Simulation summary

r2SCAN+rVV10 gives LaSc<sub>2</sub>Te<sub>4</sub> [Cmcm] a net magnetic moment of 0.00 μB/atom. r2SCAN+rVV10 predicts that HfK<sub>2</sub>O<sub>6</sub>Re [P-6m2] has a net magnetic moment of 0.00 μB/atom. r2SCAN+rVV10 gives GaNaSe<sub>2</sub> [I4/mcm] a net magnetic moment of 0.00 μB/atom. SCAN gives Li2CaMgP2 [P3m1] a net magnetic moment of 0.00 μB/atom. DFT-r2SCAN gives N<sub>7</sub>Sc<sub>8</sub> [Fm-3m] a net magnetic moment of 0.00 μB/atom. rev-vdW-DF2 predicts that CdI2-type platinum(IV) oxide has a net magnetic moment of 0.00 μB/atom. DFT-r2SCAN predicts that Be<sub>9</sub>Hg<sub>2</sub>Te<sub>9</sub> [P3m1] has a net magnetic moment of 0.00 μB/atom. r2SCANh predicts that B<sub>2</sub>Be<sub>2</sub>O<sub>5</sub> [P2<sub>1</sub>] has a net magnetic moment of 0.00 μB/atom.